Computed values

hexagonal gallium mononitride, defect pair of a substitutional Be impurity at the Ga site and a substitutional Zn impurity at the Ga site, charge -1, spin 1/2, about C1 symmetry, nucleus: N with 1 Be at 1.81 Å, 2 Ga at 1.95 to 1.96 Å and 1 Zn at 2.30 Å, with the most spin | DD-PBE0 on HSE06 geometries | ¹⁴N isotropic hyperfine coupling constant 19.4 MHz | ¹⁴N anisotropic hyperfine constant b (A∥ = a + 2b) 30.3 MHz | C$_{Q}$(¹⁴N) 4.49 MHz | spin density integrated over the atom's Voronoi cell 0.646 electrons
zinc-blende SiGe, Mn interstitial defect, an ordered alloy, charge +2, spin 5/2, about Td symmetry, nucleus: Si with 4 Ge at 2.40 Å, 6.07 Å from the atom with the most spin, mean of 12 alike | DFT-HSE06 (remark: the isotropic part lacks core polarization) | isotropic hyperfine interaction with the ²⁹Si nucleus -0.34 MHz | ²⁹Si anisotropic hyperfine parameter b (with A∥ = a + 2b) -0.16 MHz
InGaZnO4 (P2/m), Hf on In's site next to a vacancy of Ga, with its cations ordered, on the In site with 6 O neighbours at a mean 2.19 Å, net spin 2 μB at charge 0 and 1 μB at charge -1 | DFT-HSE06 (remark: one charge is never the lowest (negative U); such values missed their lab check) | relaxation energy in charge state 0, from the equilibrium geometry of charge state -1 0.84 eV | Huang–Rhys factor for lattice relaxation after the charge-state change -1 → 0, evaluated in charge state 0 28 | effective vibrational quantum ħΩ at charge 0 along the generalized coordinate Q between charge states 0 and -1 24 meV | relaxation energy in charge state -1, from the equilibrium geometry of charge state 0 1.18 eV | Huang–Rhys factor for lattice relaxation after the charge-state change 0 → -1, evaluated in charge state -1 35 | effective vibrational quantum ħΩ at charge -1 along the generalized coordinate Q between charge states 0 and -1 29 meV
zinc- and hafnium-codoped wurtzite Al$_{0.67}$Sc$_{0.33}$N, with 2.08% and 2.08% of cation sites occupied, respectively, unstressed, one Al$_{30}$Sc$_{16}$HfZnN$_{48}$ SQS, uniform polarity inversion across the flat-layer hexagonal state | DFT-r2SCAN (remark: the same calculation in r2SCAN+rVV10 missed its lab check; real films switch at far lower fields) | intrinsic coercive field from the maximum slope of the switching path, forward 12.2 MV/cm | backward intrinsic coercive field (maximum-slope estimate from the switching path) 11.5 MV/cm
the aqueous oxidation of the Si-Ge bond of Si(OH)3-Ge(GeH3)3 (a cluster model of SiGe) by peracetic acid, 3 further explicit waters, etchant at 1 mol/L, multistep oxidation | r2SCAN-D4/SMD//B3LYP-D4 (remark: this method missed its lab check; ωB97M-V's barriers for Ge and SiGe are far above those from measured etch rates) | activation free energy at 25 °C (largest rise from the reactants or any earlier minimum) 56.8 kJ/mol | log10 of the Eyring rate constant per bond (s⁻¹) at 25 °C and 1 M etchant 2.8
disilicon dinitride oxide, primary knock-on silicon atom, sinoite structure with axes ordered c < b < a, struck atom with 3 N and 1 O neighbours, 200-atom supercell at 0 K, kicked along [0.4 -1 0.14], 32° from pointing at a bonded neighbour, on a path that misses the Si atom 3.0 Å ahead by 0.5 Å, one trajectory after a 56.3 eV recoil | r2SCAN molecular dynamics | primary knock-on atom (PKA) kinetic energy E$_{k}$ at a simulation time of 413.24 fs 0.19 eV
Br substituted for one Si atom 5.4 Å below the Si-terminated C49-TiSi$_{2}$(021) surface, lattice constants in the order a < c < b | RPBE on rescaled rev-vdW-DF2 geometries (remark: the same calculation in rev-vdW-DF2 missed its lab check on pure metals; the real surface would probably be partly covered by its own adatoms) | formation energy of substitutional Br on the Si site relative to HBr(g) − 1/2 H$_{2}$(g) and Si(s) 3.45 eV
cleavage of the Si–O bond by aqueous HF$_{2}$⁻ in the Si(OH)$_{2}$F-OSi(OH)$_{3}$ cluster model of SiO$_{2}$, microsolvated with 1 extra H2O, 1 mol·L⁻¹ etchant, associative (via adduct) | ωB97M-V/SMD//B3LYP-D4 (remark: this method missed its lab check; with so few waters the separated reactants lie too high, so the etchant seems too reactive) | Gibbs free energy of the reactant complex relative to the separated reactants at 25 °C -9.2 kJ/mol | activation free energy from the separated reactants to the first transition state (Si–F bond formation) at 25 °C 13.7 kJ/mol | Gibbs free energy change for forming the intermediate adduct from the separated reactants at 25 °C -3.2 kJ/mol | ΔG(TS2, Si–O cleavage + H transfer) vs. separated reactants at 25 °C 29.1 kJ/mol | Gibbs energy ΔG of the post-reactive complex relative to the reactants at infinite separation (25 °C) -22.1 kJ/mol
bare β-Ga2O3(010), ordered monolayer of the alcohol C4H10O (R-OH → RO* + H*, R = butyl, H* on a surface anion) | rev-vdW-DF2 (remark: not checked against measurements; the uncoated surface has a lower, rebuilt form; a small difference, which magnifies errors; at one density or more, includes a rearrangement of the surface) | ΔE$_{rxn}$ per additional molecule for a coverage change from 1.46 to 2.91 nm⁻² (exothermic if negative) -1.7 eV | ΔE$_{rxn}$ per additional molecule for a coverage change from 2.91 to 4.37 nm⁻² (exothermic if negative) -1.7 eV
In-As bond oxidation in an aqueous medium with H$_{2}$O$_{2}$ as the oxidizing agent (InAs represented by an In(OH)$_{2}$(H$_{2}$O)-AsH$_{2}$ cluster), cluster-continuum, 1 added explicit waters, etchant at 1 M, stepwise oxidative path | r2SCAN-D4/SMD//B3LYP-D4 (remark: this method missed its lab check; includes the metal's uptake of water; the metal may hold too few waters) | Gibbs energy ΔG of the post-reactive complex relative to the reactants at infinite separation (25 °C) -265.7 kJ/mol
cobalt metal (Fm$\bar{3}$m, No. 225), Cu_Co-C_i pair, supercell of 108 sites, pair distance 3.95 Å, 1 shared host neighbour, C with 6 neighbouring Co | DFT-r2SCAN (remark: not checked against measurements; r2SCAN overstates cobalt's moment) | binding energy E$_{b}$ (positive values indicate an attractive interaction) 0.036 eV
Ge(100)-2×1 surface saturated with H–Ge–Ge–OH dimers, all oriented the same way within a row, F atom (bonded to Ge of the surface; F-surface Ge 1.74 Å) of reacted ClF3 (split into ClF (with no bond to the surface) and 2 × F (on Ge)), adsorbate coverage of 0.78 per nm² | PBEsol ΔSCF on r2SCAN+rVV10 geometries (remark: other products may be lower) | binding energy E$_{b}$ of the fluorine 1s level with respect to the vacuum level of the surface without adsorbates (calibrated to one measured line) 688.82 eV